Simulation summary

At the PBEsol level, P42/nmc-phase Hf0.5Zr0.5O2 whose cation sites are 12.5% Ga and whose O sites are 3.12% vacant, the vacancies compensating the dopant (clamped to the polar phase's (001) plane at 0% biaxial strain, in its own lowest orientation, one quasi-random Hf14Zr14Ga4O62 cell) (remark: not checked against measurements; the tetragonal cell is distorted, and is tetragonal only on average) shows a mean optical permittivity of 5.17.

At the HSE06 level, tetragonal HfO2 (P42/nmc) in which yttrium takes 12.5% of the metal sites by successively filling neighboring metal planes normal to the polar phase's c axis and is compensated by vacancies at 3.12% of the oxygen positions (stress-free, Hf28Y4O62 cell) (remark: not checked against measurements; the tetragonal cell is distorted, and is tetragonal only on average) shows a mean optical permittivity of 4.32.

At the r2SCAN+rVV10 level, tetragonal P42/nmc Hf0.5Zr0.5O2 with La and Ta substituting 6.25% and 6.25% of the cations, respectively (clamped to the polar phase's (001) plane at -2% biaxial strain, in its own lowest orientation, one quasi-random Hf14Zr14La2Ta2O64 cell) (remark: not checked against measurements) shows a mean optical permittivity of 4.94.

At the r2SCAN+rVV10 level, Gd-doped m-ZrO2 (P21/c), 18.8 cat% Gd, with 4.69% compensating O vacancies (stress-free, one quasi-random Zr26Gd6O61 cell) (remark: not checked against measurements) shows a mean optical permittivity of 4.67.

According to LDA, monoclinic (P21/c) ZrO2 with Ga on 6.25% of the cation sites and compensating vacancies on 1.56% of the O sites (clamped to the polar phase's (111) plane at +2% biaxial strain, in its own lowest orientation, one quasi-random Zr30Ga2O63 cell) (remark: not checked against measurements) has a mean optical permittivity of 5.41.

At the PBEsol level, dual cation-doped m-Hf0.5Zr0.5O2 (P21/c) with Al on 3.12% and Y on 3.12% of cation sites and charge-compensating vacancies on 1.56% of O sites (stress-free, one quasi-random Hf15Zr15AlYO63 cell) (remark: not checked against measurements) shows a mean optical permittivity of 5.04.

At the r2SCAN+rVV10 level, (Al, Ta) co-doped monoclinic HfO2 (P21/c) with 12.5% Al and 12.5% Ta on the cation sites (stress-free, one quasi-random Hf24Al4Ta4O64 cell) (remark: not checked against measurements) shows a mean optical permittivity of 4.58.

At the r2SCAN+rVV10 level, P42/nmc-phase HfO2 whose cation sites are 9.38% Mn and whose O sites are 4.69% vacant, the vacancies compensating the dopant (stress-free, one quasi-random Hf29Mn3O61 cell) (remark: not checked against measurements; the tetragonal cell is distorted, and is tetragonal only on average) shows a mean optical permittivity of 4.71.

According to r²SCAN, polar orthorhombic (Pca21) Hf0.5Zr0.5O2 with Sm on 18.8% of the cation sites and compensating vacancies on 4.69% of the O sites (stress-free, one quasi-random Hf13Zr13Sm6O61 cell) (remark: not checked against measurements; the polar phase is strongly distorted; a more distorted form of the stress-free polar phase is lower) has a mean optical permittivity of 4.69.

At the PBEsol level, P42/nmc-phase Hf0.5Zr0.5O2 whose cation sites are 6.25% Al and whose O sites are 1.56% vacant, the vacancies compensating the dopant (clamped to the polar phase's (111) plane at 0% biaxial strain, in its own lowest orientation, one quasi-random Hf15Zr15Al2O63 cell) (remark: not checked against measurements; the tetragonal cell is distorted, and is tetragonal only on average) shows a mean optical permittivity of 5.21.

According to r²SCAN, polar o-HfO2 with 9.38% of the cations replaced by Zn and 4.69% of the O sites left vacant as compensation (stress-free, one quasi-random Hf29Zn3O61 cell) (remark: not checked against measurements) has a mean optical permittivity of 4.61.

According to PBEsol, (Y,Gd):Hf0.5Zr0.5O2, tetragonal P42/nmc, 3.12% Y plus 3.12% Gd cation-site substitution with compensating vacancies on 1.56% of O sites (stress-free, one quasi-random Hf15Zr15YGdO63 cell) (remark: not checked against measurements) has a mean optical permittivity of 5.32.

According to HSE06, monoclinic (P21/c) HfO2 with Lu on 3.12% of the cation sites and Nb on 3.12% of the cation sites (stress-free, one quasi-random Hf30LuNbO64 cell) (remark: not checked against measurements) has a mean optical permittivity of 4.30.

At the HSE06 level, tetragonal (P42/nmc) Hf0.5Zr0.5O2 with Mg on 3.12% of the cation sites and compensating vacancies on 1.56% of the O sites (stress-free, one quasi-random Zr16Hf15MgO63 cell) (remark: not checked against measurements; the cell is held, and may deform if free) shows a mean optical permittivity of 4.53.

At the PBEsol level, polar orthorhombic (Pca21) HfO2 with La on 3.12% of the cation sites, Al on 3.12% of the cation sites and compensating vacancies on 1.56% of the O sites (stress-free, one quasi-random Hf30LaAlO63 cell) (remark: not checked against measurements) shows a mean optical permittivity of 5.10.

According to PBEsol, P42/nmc-phase HfO2 whose cation sites are 12.5% Sc and whose O sites are 3.12% vacant, the vacancies compensating the dopant (clamped to the polar phase's (001) plane at -2% biaxial strain, in its own lowest orientation, one quasi-random Hf28Sc4O62 cell) (remark: not checked against measurements; the tetragonal cell is distorted, and is tetragonal only on average) has a mean optical permittivity of 5.10.

According to LDA, Ge,Ti-codoped polar orthorhombic Hf0.5Zr0.5O2 (Pca2₁) with 3.12% Ge and 3.12% Ti on the cation sites (stress-free, one quasi-random Hf15Zr15GeTiO64 cell) (remark: not checked against measurements) has a mean optical permittivity of 5.39.

According to LDA, tetragonal P42/nmc HfO2 with Y and Nb substituting 12.5% and 12.5% of the cations, respectively (stress-free, one quasi-random Hf24Y4Nb4O64 cell) (remark: not checked against measurements) has a mean optical permittivity of 5.30.

At the LDA level, P42/nmc-phase ZrO2 whose cation sites are 3.12% Sr and whose O sites are 1.56% vacant, the vacancies compensating the dopant (clamped to the polar phase's (111) plane at 0% biaxial strain, in its own lowest orientation, one quasi-random Zr31SrO63 cell) (remark: not checked against measurements) shows a mean optical permittivity of 5.51.

At the HSE06 level, (Al,Sc):Hf0.5Zr0.5O2, tetragonal P42/nmc, 3.12% Al plus 3.12% Sc cation-site substitution with compensating vacancies on 1.56% of O sites (stress-free, one quasi-random Hf15Zr15AlScO63 cell) (remark: not checked against measurements; the tetragonal cell is distorted, and is tetragonal only on average) shows a mean optical permittivity of 4.50.

According to HSE06, silicon-doped tetragonal HfO2 (P42/nmc) at 12.5% cation substitution, dopants stacked in consecutive adjacent cation planes normal to the polar structure's c axis (stress-free, Hf28Si4O64 cell) (remark: not checked against measurements; the tetragonal cell is distorted, and is tetragonal only on average) has a mean optical permittivity of 4.27.

At the PBEsol level, Y,Sc-codoped polar orthorhombic (Pca2_1) ZrO2 with Y on 3.12% and Sc on 3.12% of the cation sites and compensating vacancies on 1.56% of the O sites (stress-free, one quasi-random Zr30YScO63 cell) (remark: not checked against measurements) shows a mean optical permittivity of 5.43.

According to r²SCAN, P42/nmc-phase Hf0.5Zr0.5O2 whose cation sites are 18.8% Y and whose O sites are 4.69% vacant, the vacancies compensating the dopant (stress-free, one quasi-random Hf13Zr13Y6O61 cell) (remark: not checked against measurements; the tetragonal cell is distorted, and is tetragonal only on average; nearer to cubic than to tetragonal) has a mean optical permittivity of 4.69.

According to r²SCAN, monoclinic Hf0.5Zr0.5O2, space group P21/c, with Te substituted on 12.5% of the cation sublattice (stress-free, one quasi-random Hf14Zr14Te4O64 cell) (remark: not checked against measurements) has a mean optical permittivity of 4.94.

According to HSE06, tetragonal (P42/nmc) Hf0.5Zr0.5O2 with Sm on 12.5% of the cation sites and compensating vacancies on 3.12% of the O sites (stress-free, one quasi-random Hf14Zr14Sm4O62 cell) (remark: not checked against measurements; the tetragonal cell is distorted, and is tetragonal only on average; nearer to cubic than to tetragonal) has a mean optical permittivity of 4.50.

According to r2SCAN+rVV10, polar orthorhombic ZrO2 doped with 6.25% Ce (cation-site basis), dopant-ordered by filling adjacent cation planes perpendicular to the Pca2_1 c axis in turn (stress-free, Zr30Ce2O64 cell) (remark: not checked against measurements) has a mean optical permittivity of 5.18.

According to HSE06, vacancy-compensated N-doped tetragonal ZrO2 (P42/nmc), with N on 6.25% of anion sites and vacancies on 3.12% of O sites (stress-free, Zr32O58N4 cell) (remark: not checked against measurements) has a mean optical permittivity of 4.93.

According to PBEsol, polar o-ZrO2 with 9.38% of the cations replaced by Ba and 4.69% of the O sites left vacant as compensation (stress-free, one quasi-random Zr29Ba3O61 cell) (remark: not checked against measurements; the polar phase is strongly distorted) has a mean optical permittivity of 5.34.

At the PBEsol level, tetragonal (P42/nmc) Hf0.5Zr0.5O2 with Y on 6.25% of the cation sites and compensating vacancies on 1.56% of the O sites (clamped to the polar phase's (111) plane at -2% biaxial strain, in its own lowest orientation, one quasi-random Hf15Zr15Y2O63 cell) (remark: not checked against measurements; the tetragonal cell is distorted, and is tetragonal only on average) shows a mean optical permittivity of 5.25.

At the r2SCAN+rVV10 level, polar orthorhombic (Pca21) HfO2 with Lu on 12.5% of the cation sites and Ta on 12.5% of the cation sites (stress-free, one quasi-random Hf24Lu4Ta4O64 cell) (remark: not checked against measurements) shows a mean optical permittivity of 4.80.

At the HSE06 level, polar o-HfO2 with 3.12% of the cations replaced by Ca and 1.56% of the O sites left vacant as compensation (stress-free, one quasi-random Hf31CaO63 cell) (remark: not checked against measurements) shows a mean optical permittivity of 4.36.

At the LDA level, monoclinic (P21/c) HfO2 with Mo on 12.5% of the cation sites and compensating vacancies on 6.25% of the cation sites (stress-free, one quasi-random Hf26Mo4O64 cell) (remark: not checked against measurements) shows a mean optical permittivity of 5.38.